DFT results

Q: What does r²SCAN-D4/SMD//B3LYP-D4 give for aqueous Si-O scission with H2SO4 as the etching species (Si(OSiH3)2F-OSiH3 cluster for SiO2) (3 further explicit waters, etchant at 1 mol/L, its parts already together, associative path) (remark: this method missed its lab check)?
A: The base-10 logarithm of the per-bond Eyring rate in s⁻¹ at 25 °C and a pre-associated etchant concentration of 1 mol L⁻¹ is -0.5.

Q: What does PBE0-D3(BJ)/SMD//B3LYP-D4 give for the oxidation of the Si-Si bond in the SiH(OSiH3)(SiH3)-SiH3 cluster (a model for the native oxide of silicon) by H2O2 in the presence of HCl in aqueous medium (3 further explicit waters, etchant at 1 mol/L, its parts already together, one-step oxidation) (remark: this method missed its lab check; the change with temperature is unreliable)?
A: The base-10 logarithm of the per-bond Eyring rate in s⁻¹ at 80 °C and a pre-associated etchant concentration of 1 mol L⁻¹ is -4.5.

Task: estimate the LC-ωPBE-D3(BJ)/SMD//B3LYP-D4 result for the aqueous cleavage of the Si-O bond of Si(OH)2-O in the ring Si(OH)2O(SiH2O)4 (a cluster model of SiO2) by H3PO4 with H3O⁺ (3 further explicit waters, etchant at 1 mol/L, its parts already together, associative path) (remark: this method missed its lab check; the change with temperature is unreliable).
Answer: base-10 logarithm of the per-bond Eyring rate in s⁻¹ at 80 °C and a pre-associated etchant concentration of 1 mol L⁻¹ 1.7 and base-10 logarithm of the per-bond Eyring rate in s⁻¹ at 160 °C and a pre-associated etchant concentration of 1 mol L⁻¹ 1.6

Q: What does PBE0-D3(BJ)/SMD//B3LYP-D4 give for the breaking of the Si–N bond by an aqueous H2PO4⁻ ion in a Si(OSiH3)3-NHSiH3 cluster representing silicon oxynitride (3 further explicit waters, etchant at 1 mol/L, associative path) (remark: this method missed its lab check; the change with temperature is unreliable; ωB97M-V's Si-N barriers are far below those from measured etch rates)?
A: The log10 of the Eyring rate constant per bond (s⁻¹) at 80 °C and 1 M etchant is 2.2 and the log10 of the Eyring rate constant per bond (s⁻¹) at 160 °C and 1 M etchant is 2.0.

Task: estimate the PBE0-D3(BJ)/SMD//B3LYP-D4 result for the aqueous cleavage of the Si-N bond of SiF3-N(SiH3)2 (a cluster model of silicon nitride) by H3PO4 (4 further explicit waters, etchant at 1 mol/L, associative path) (remark: this method missed its lab check; the change with temperature is unreliable; ωB97M-V's Si-N barriers are far below those from measured etch rates).
Answer: log10 of the Eyring rate constant per bond (s⁻¹) at 80 °C and 1 M etchant 6.6 and log10 of the Eyring rate constant per bond (s⁻¹) at 160 °C and 1 M etchant 5.7

Task: estimate the r²SCAN-D4/SMD//B3LYP-D4 result for Si–C scission (cluster: Si(OH)3-CH3, model for: low-k SiCOH, etchant: aq. F⁻) (1 further explicit water, etchant at 1 mol/L, associative path) (remark: this method missed its lab check; the change with temperature is unreliable; B3LYP-D4 and ωB97M-V disagree, so the saddle may be misplaced; with so few waters the barrier may be far off).
Answer: log10 of the Eyring rate constant per bond (s⁻¹) at 80 °C and 1 M etchant -6.5

Q: What does PBE0-D3(BJ)/SMD//B3LYP-D4 give for the aqueous cleavage of the Ge-H bond of GeH(SiH3)2-H (a cluster model of SiGe) by F⁻ with NH4⁺ (3 further explicit waters, etchant at 1 mol/L, its parts already together, direct path with no adduct) (remark: this method missed its lab check; the change with temperature is unreliable; ωB97M-V's barriers for Ge and SiGe are far above those from measured etch rates)?
A: The base-10 logarithm of the per-bond Eyring rate in s⁻¹ at 80 °C and a pre-associated etchant concentration of 1 mol L⁻¹ is -9.6.

Q: What does r²SCAN-D4/SMD//B3LYP-D4 give for the aqueous cleavage of the Zr-O bond of Zr(OH)3-OZr(OH)3 (a cluster model of ZrO2) by HF2⁻ (6 further explicit waters, etchant at 1 mol/L, a path on which the metal first binds the new group) (remark: this method missed its lab check; the change with temperature is unreliable; the metal has fewer neighbors than in many solids, so may react far more easily than its film; the metal may hold too few waters; ωB97M-V's barriers on metals are below measured ones; forms with a further bridge, which can be much lower, were left out)?
A: The log10 of the Eyring rate constant per bond (s⁻¹) at 80 °C and 1 M etchant is 5.1.

Q: What does LC-ωPBE-D3(BJ)/SMD//B3LYP-D4 give for HF-induced splitting of SiH2(GeH3)-GeH3 (SiGe model cluster) at its Si–Ge bond with H3O⁺ as co-reactant under aqueous conditions (3 further explicit waters, etchant at 1 mol/L, its parts already together, associative path) (remark: this method missed its lab check; the change with temperature is unreliable; ωB97M-V's barriers for Ge and SiGe are far above those from measured etch rates)?
A: The base-10 logarithm of the per-bond Eyring rate in s⁻¹ at 80 °C and a pre-associated etchant concentration of 1 mol L⁻¹ is -11.2.

Q: What does LC-ωPBE-D3(BJ)/SMD//B3LYP-D4 give for germanium–germanium bond cleavage of Ge(GeH3)2(OH)–GeH3 by acid hydrolysis with H3O⁺ in water, modelling germanium (3 further explicit waters, etchant at 1 mol/L, direct path with no adduct) (remark: this method missed its lab check; the change with temperature is unreliable; probably too high, as the hydronium must stay beside the bond; ωB97M-V's barriers for Ge and SiGe are far above those from measured etch rates)?
A: The log10 of the Eyring rate constant per bond (s⁻¹) at 80 °C and 1 M etchant is -15.4 and the log10 of the Eyring rate constant per bond (s⁻¹) at 160 °C and 1 M etchant is -12.0.

Task: estimate the ωB97M-V/C-PCM//B3LYP-D4 result for the SiH2(GeH3)-H cluster modelling SiGe, with its Si-H bond oxidized by CH3C(O)OOH + HF in aqueous solution (3 further explicit waters, etchant at 1 mol/L, its parts already together, multistep oxidation) (remark: this method missed its lab check; the change with temperature is unreliable).
Answer: base-10 logarithm of the per-bond Eyring rate in s⁻¹ at 80 °C and a pre-associated etchant concentration of 1 mol L⁻¹ -10.2

Task: estimate the PBE0-D3(BJ)/SMD//B3LYP-D4 result for the aqueous cleavage of the Si-N bond of Si(OSiH3)(NH2)2-NHSiH3 (a cluster model of silicon oxynitride) by H2F3⁻ (3 further explicit waters, etchant at 1 mol/L, associative path) (remark: this method missed its lab check; the change with temperature is unreliable; probably overstates the barrier, as another protonated group would leave first; ωB97M-V's Si-N barriers are far below those from measured etch rates).
Answer: log10 of the Eyring rate constant per bond (s⁻¹) at 80 °C and 1 M etchant 4.3

Q: What does ωB97M-V/C-PCM//B3LYP-D4 give for Si–Si bond cleavage in the SiGe cluster model Si(OH)3-Si(SiH3)(GeH3)2 by OH⁻ in aqueous solution (3 further explicit waters, etchant at 1 mol/L, associative path) (remark: this method missed its lab check; the change with temperature is unreliable)?
A: The log10 of the Eyring rate constant per bond (s⁻¹) at 80 °C and 1 M etchant is 5.5.

Task: estimate the PBE0-D3(BJ)/SMD//B3LYP-D4 result for aqueous Si-Ge scission with HF as the etching species (SiH2(GeH3)-GeH3 cluster for SiGe) (6 further explicit waters, etchant at 1 mol/L, associative path) (remark: this method missed its lab check; the change with temperature is unreliable; rough, as its top isn't a saddle; ωB97M-V's barriers for Ge and SiGe are far above those from measured etch rates).
Answer: log10 of the Eyring rate constant per bond (s⁻¹) at 80 °C and 1 M etchant -3.0

Q: What does LC-ωPBE-D3(BJ)/SMD//B3LYP-D4 give for aqueous Ga-O scission with H3PO4 as the etching species (Ga(OH)2(H2O)-OGa(OH)2(H2O) cluster for Ga2O3) (3 further explicit waters, etchant at 1 mol/L, a path on which the metal first binds the new group) (remark: this method missed its lab check; the change with temperature is unreliable; the metal has fewer neighbors than in many solids, so may react far more easily than its film; the metal may hold too few waters; ωB97M-V's barriers on metals are below measured ones; forms with a further bridge, which can be much lower, were left out)?
A: The log10 of the Eyring rate constant per bond (s⁻¹) at 80 °C and 1 M etchant is 9.5 and the log10 of the Eyring rate constant per bond (s⁻¹) at 160 °C and 1 M etchant is 9.3.

Q: What does r²SCAN-D4/SMD//B3LYP-D4 give for the aqueous cleavage of the Sn-O bond of Sn(OH)3-OSn(OH)3 (a cluster model of SnO2) by acid hydrolysis with H3O⁺ (2 further explicit waters, etchant at 1 mol/L, hydrolysis) (remark: this method missed its lab check; the change with temperature is unreliable; rough, as its top isn't a saddle; the metal has fewer neighbors than in many solids, so may react far more easily than its film; the metal may hold too few waters; ωB97M-V's barriers on metals are below measured ones; forms with a further bridge, which can be much lower, were left out)?
A: The log10 of the Eyring rate constant per bond (s⁻¹) at 80 °C and 1 M etchant is 6.1 and the log10 of the Eyring rate constant per bond (s⁻¹) at 160 °C and 1 M etchant is 7.4.

Task: estimate the LC-ωPBE-D3(BJ)/SMD//B3LYP-D4 result for the breaking of the germanium-germanium bond in Ge(GeH3)(OH)2-GeH3 (a molecular model of germanium) by the HF2⁻ ion in water (6 further explicit waters, etchant at 1 mol/L, associative path) (remark: this method missed its lab check; the change with temperature is unreliable; ωB97M-V's barriers for Ge and SiGe are far above those from measured etch rates).
Answer: log10 of the Eyring rate constant per bond (s⁻¹) at 80 °C and 1 M etchant -9.2

Q: What does r²SCAN-D4/SMD//B3LYP-D4 give for NH3-promoted aqueous hydrolysis of the Si-O bond at Si(OH)2-O in the SiO2 ring model Si(OH)2O(SiH2O)4 (3 further explicit waters, etchant at 1 mol/L, associative path) (remark: this method missed its lab check; the change with temperature is unreliable)?
A: The log10 of the Eyring rate constant per bond (s⁻¹) at 80 °C and 1 M etchant is 3.8.

Q: What does PBE0-D3(BJ)/SMD//B3LYP-D4 give for the wet-etch step in which aqueous HF2⁻ breaks the Ga-O bond of the Ga2O3 cluster model GaF2(H2O)-OGa(OH)2(H2O) (3 further explicit waters, etchant at 1 mol/L, a path on which the metal first binds the new group) (remark: this method missed its lab check; the change with temperature is unreliable; the metal has fewer neighbors than in many solids, so may react far more easily than its film; the metal may hold too few waters; ωB97M-V's barriers on metals are below measured ones; forms with a further bridge, which can be much lower, were left out)?
A: The log10 of the Eyring rate constant per bond (s⁻¹) at 80 °C and 1 M etchant is 9.3.

Task: estimate the PBE0-D3(BJ)/SMD//B3LYP-D4 result for neutral hydrolysis in water of the Si–C linkage in Si(OH)3–CF3 (cluster model of a low-k film as made or after plasma exposure) (3 further explicit waters, in pure water, associative path) (remark: this method missed its lab check; the change with temperature is unreliable).
Answer: log10 of the per-bond transition state theory rate in s⁻¹ at 80 °C in pure H2O -3.1 and log10 of the per-bond transition state theory rate in s⁻¹ at 160 °C in pure H2O -1.9

Task: estimate the PBE0-D3(BJ)/SMD//B3LYP-D4 result for the aqueous cleavage of the Si-Si bond of SiH2-SiH2 in the ring SiH2(SiH2)4 (a cluster model of amorphous silicon) by HF (3 further explicit waters, etchant at 1 mol/L, direct path with no adduct) (remark: this method missed its lab check; the change with temperature is unreliable).
Answer: log10 of the Eyring rate constant per bond (s⁻¹) at 80 °C and 1 M etchant -4.5

Task: estimate the ωB97M-V/C-PCM//B3LYP-D4 result for Ge–Ge bond cleavage in the SiGe cluster model Ge(SiH3)2(OH)-GeH3 by HF2⁻ in aqueous solution (3 further explicit waters, etchant at 1 mol/L, direct path with no adduct) (remark: this method missed its lab check; the change with temperature is unreliable; ωB97M-V's barriers for Ge and SiGe are far above those from measured etch rates).
Answer: log10 of the Eyring rate constant per bond (s⁻¹) at 80 °C and 1 M etchant -7.8

Q: What does LC-ωPBE-D3(BJ)/SMD//B3LYP-D4 give for the aqueous cleavage of the Si-H bond of SiH(SiH3)2-H (a cluster model of silicon) by water (6 further explicit waters, in pure water, associative path) (remark: this method missed its lab check; the change with temperature is unreliable)?
A: The log10 of the per-bond transition state theory rate in s⁻¹ at 80 °C in pure H2O is -4.8 and the log10 of the per-bond transition state theory rate in s⁻¹ at 160 °C in pure H2O is -3.1.

Task: estimate the r²SCAN-D4/SMD//B3LYP-D4 result for F⁻-induced scission of the Si-Br bond of the halogen-etched Si model cluster Si(SiH3)3-Br in water (4 further explicit waters, etchant at 1 mol/L, associative path) (remark: this method missed its lab check; the change with temperature is unreliable; rough, as its top isn't a saddle).
Answer: log10 of the Eyring rate constant per bond (s⁻¹) at 80 °C and 1 M etchant 7.7

Q: What does r²SCAN-D4/SMD//B3LYP-D4 give for the wet-etch step in which aqueous HF2⁻ breaks the Si-O bond of the SiO2 cluster model SiF3-OSiF3 (3 further explicit waters, etchant at 1 mol/L, associative path) (remark: this method missed its lab check; the change with temperature is unreliable; rough, as its top isn't a saddle)?
A: The log10 of the Eyring rate constant per bond (s⁻¹) at 80 °C and 1 M etchant is 8.8.

Q: What does LC-ωPBE-D3(BJ)/SMD//B3LYP-D4 give for the oxidative attack of H2O2 together with HCl on the Si–Si bond of the silicon model cluster SiH(SiH3)(OH)-SiH3 in water (3 further explicit waters, etchant at 1 mol/L, its parts already together, multistep oxidation) (remark: this method missed its lab check; the change with temperature is unreliable)?
A: The base-10 logarithm of the per-bond Eyring rate in s⁻¹ at 80 °C and a pre-associated etchant concentration of 1 mol L⁻¹ is -5.7.

Task: estimate the LC-ωPBE-D3(BJ)/SMD//B3LYP-D4 result for the aqueous oxidation of the Si-Si bond of Si(OH)2-Si on an edge of a ten-atom cage cut from silicon and capped with H, as on a (100) face (a cluster model of silicon) by ClO⁻ (3 further explicit waters, etchant at 1 mol/L, one-step oxidation) (remark: this method missed its lab check; the change with temperature is unreliable; only the oxidant's O transfer was searched, and its Cl transfer may be much faster).
Answer: log10 of the Eyring rate constant per bond (s⁻¹) at 80 °C and 1 M etchant 4.6

Task: estimate the ωB97M-V/C-PCM//B3LYP-D4 result for wet-chemical Si-H bond oxidation by aqueous H2SO5 in a SiH(GeH3)2-H cluster representing SiGe (3 further explicit waters, etchant at 1 mol/L, its parts already together, one-step oxidation) (remark: this method missed its lab check; the change with temperature is unreliable; B3LYP-D4 and ωB97M-V disagree, so the saddle may be misplaced; probably too high, as this functional overestimates saddles with a long O-O bond).
Answer: base-10 logarithm of the per-bond Eyring rate in s⁻¹ at 80 °C and a pre-associated etchant concentration of 1 mol L⁻¹ -13.1 and base-10 logarithm of the per-bond Eyring rate in s⁻¹ at 130 °C and a pre-associated etchant concentration of 1 mol L⁻¹ -10.9

Q: What does PBE0-D3(BJ)/SMD//B3LYP-D4 give for the aqueous-phase reaction of F⁻/NH4⁺ with the low-k OSG model cluster Si(CH3)2(OH)–OSi(OH)3 that breaks the Si–O bond (3 further explicit waters, etchant at 1 mol/L, its parts already together, associative path) (remark: this method missed its lab check; the change with temperature is unreliable)?
A: The base-10 logarithm of the per-bond Eyring rate in s⁻¹ at 80 °C and a pre-associated etchant concentration of 1 mol L⁻¹ is 0.4.

Task: estimate the ωB97M-V/C-PCM//B3LYP-D4 result for the H2O2/HF(aq) oxidation of SiF3-H (Si-H bond) (3 further explicit waters, etchant at 1 mol/L, its parts already together, multistep oxidation) (remark: this method missed its lab check; the change with temperature is unreliable).
Answer: base-10 logarithm of the per-bond Eyring rate in s⁻¹ at 80 °C and a pre-associated etchant concentration of 1 mol L⁻¹ -1.1

Q: What does ωB97M-V/C-PCM//B3LYP-D4 give for the aqueous reaction of the HF2⁻ ion with Hf(OSiH3)2(OH)–OSiH3 (a molecular model of hafnium silicate) to cleave the Hf–O linkage (3 further explicit waters, etchant at 1 mol/L, a path on which the metal first binds the new group) (remark: this method missed its lab check; the change with temperature is unreliable; the metal has fewer neighbors than in many solids, so may react far more easily than its film; the metal may hold too few waters; ωB97M-V's barriers on metals are below measured ones; forms with a further bridge, which can be much lower, were left out)?
A: The log10 of the Eyring rate constant per bond (s⁻¹) at 80 °C and 1 M etchant is 1.7.

Q: What does r²SCAN-D4/SMD//B3LYP-D4 give for the GeH2(GeH3)-GeH3 + CH3COOOH reaction (aqueous Ge-Ge oxidation, cluster model of Ge) (3 further explicit waters, etchant at 1 mol/L, one-step oxidation) (remark: this method missed its lab check; the change with temperature is unreliable; ωB97M-V's barriers for Ge and SiGe are far above those from measured etch rates)?
A: The log10 of the Eyring rate constant per bond (s⁻¹) at 80 °C and 1 M etchant is -1.3.